compound; symmetry; case; method; remark; result
YMn₂GeSi; -; film with its surfaces parallel to the (100) planes, about 8 Å thick; AM05; -; "density of states within about 0.2 eV of the Fermi energy 0.702 states/eV per atom; electron spin polarization in an energy window around EF -20.74 %; largest on-site spin moment 2.889 μB"
orthorhombic LaFeSi₂ (1 0 0) surface; Cmcm, No. 63; 4.1 Å film; PBEsol; -; density of states within about 0.2 eV of the Fermi energy 0.912 states/eV per atom
tetragonal Ga₂Sn₂Bi (1 0 1) surface; I4/mmm, No. 139; 11.2 Å film; PBEsol+D3(BJ); -; density of states within about 0.2 eV of the Fermi energy 0.457 states/eV per atom
tetragonal LaRhPF (1 0 0) surface; P4/nmm, No. 129; 9.7 Å film; SG4; -; density of states within about 0.2 eV of the Fermi energy 0.305 states/eV per atom
orthorhombic Fe₅Zn; Cmmm, No. 65; -; r2SCAN; -; "density of states within about 0.2 eV of the Fermi energy 0.434 states/eV per atom; electron spin polarization in an energy window around EF -31.57 %; largest on-site spin moment 2.663 μB"
monoclinic Ti₈C₃N₂ (1 1 0) surface; C2/m, No. 12; 10.2 Å film; LDA; -; density of states within about 0.2 eV of the Fermi energy 0.869 states/eV per atom
tetragonal Sc₅PdGa₄ (1 1 0) surface; P4/mmm, No. 123; 7.0 Å film; BEEF-vdW; -; density of states within about 0.2 eV of the Fermi energy 1.212 states/eV per atom
rhombohedral AgCrTe₂ (10-10) surface; R-3m, No. 166; 4.5 Å film; r2SCAN; -; "density of states within about 0.2 eV of the Fermi energy 0.354 states/eV per atom; electron spin polarization in an energy window around EF 71.30 %; largest on-site spin moment 4.022 μB"
Zr5TiZn4; P4/mmm; -; HSE12; -; density of states within about 0.2 eV of the Fermi energy 0.464 states/eV per atom
tetragonal CrNi₂ (0 0 1) surface; I4/mmm, No. 139; 5.3 Å film; HSE06; -; density of states within about 0.2 eV of the Fermi energy 0.753 states/eV per atom
rhombohedral TaRh₃ (0001) surface; R-3m, No. 166; 11.0 Å film; PBEsol; -; density of states within about 0.2 eV of the Fermi energy 0.966 states/eV per atom
tetragonal Ba₂Zn (1 1 0) surface; I4/mmm, No. 139; 8.6 Å film; PBEsol; -; density of states within about 0.2 eV of the Fermi energy 1.073 states/eV per atom
Sc3O; R-3c; -; LDA; -; density of states within about 0.2 eV of the Fermi energy 1.143 states/eV per atom
rhombohedral In₅Te₂Se₂S (11-20) surface; R3m, No. 160; 6.2 Å film; r2SCAN; -; density of states within about 0.2 eV of the Fermi energy 0.259 states/eV per atom
tetragonal ZrTi₄; I4/m, No. 87; -; HSE06; -; density of states within about 0.2 eV of the Fermi energy 0.904 states/eV per atom
hexagonal La₃Rh₂In₃ (10-10) surface; P-62m, No. 189; 6.6 Å film; r2SCAN; doubtful; density of states within about 0.2 eV of the Fermi energy 0.715 states/eV per atom
Au3Ag7; C2/m; (110) surface, 7.8 Å film; HSE06; -; density of states within about 0.2 eV of the Fermi energy 0.260 states/eV per atom
tetragonal Au₈Sb; I4/mmm, No. 139; -; rVV10; -; density of states within about 0.2 eV of the Fermi energy 0.329 states/eV per atom
rhombohedral CoNiSn₄ (11-20) surface; R-3m, No. 166; 8.7 Å film; HISS; doubtful; density of states within about 0.2 eV of the Fermi energy 0.390 states/eV per atom
Pt (3 1 1) surface; -; 4.7 Å film; r2SCAN; -; density of states within about 0.2 eV of the Fermi energy 1.375 states/eV per atom
V2Au; C2/m; (001) surface, 5.9 Å film; GAM; -; density of states within about 0.2 eV of the Fermi energy 0.962 states/eV per atom
monoclinic Hf₂Mo₃Si₄ (0 1 0) surface; P2₁/c, No. 14; 13.4 Å film; HSEsol; -; density of states within about 0.2 eV of the Fermi energy 0.384 states/eV per atom
tetragonal ZrMnGe₂; P4/nmm, No. 129; -; HISS; -; "density of states within about 0.2 eV of the Fermi energy 0.297 states/eV per atom; electron spin polarization in an energy window around EF 10.03 %; largest on-site spin moment 4.046 μB"
NiSe; P42/mnm; (100) surface, 9.6 Å film; r2SCAN; -; density of states within about 0.2 eV of the Fermi energy 0.988 states/eV per atom
tetragonal YFe₂GeP; I4mm, No. 107; -; LDA; -; density of states within about 0.2 eV of the Fermi energy 0.564 states/eV per atom
tetragonal CsCo₂P₂; I4/mmm, No. 139; -; HSE06; -; density of states within about 0.2 eV of the Fermi energy 0.188 states/eV per atom
tetragonal La₄HfAs₅ (1 0 0) surface; I4, No. 79; 4.7 Å film; r2SCAN; -; density of states within about 0.2 eV of the Fermi energy 0.614 states/eV per atom
CrIr2; Cmcm; -; SCAN+rVV10; -; density of states within about 0.2 eV of the Fermi energy 0.664 states/eV per atom
ScRhAs; Pnma; (001) surface, 3.7 Å film; SG4; -; density of states within about 0.2 eV of the Fermi energy 0.559 states/eV per atom
tetragonal Sr₈Ag (1 0 0) surface; I4/mmm, No. 139; 6.8 Å film; HSE06; -; density of states within about 0.2 eV of the Fermi energy 0.921 states/eV per atom
hexagonal Mg₂FeGa₃ (10-10) surface; P6₃/mmc, No. 194; 9.0 Å film; r2SCAN; -; "density of states within about 0.2 eV of the Fermi energy 0.406 states/eV per atom; electron spin polarization in an energy window around EF -18.65 %; largest on-site spin moment 2.670 μB"
monoclinic Ru₄Ni₃ (0 0 1) surface; C2/m, No. 12; 15.2 Å film; PBEsol; -; density of states within about 0.2 eV of the Fermi energy 1.170 states/eV per atom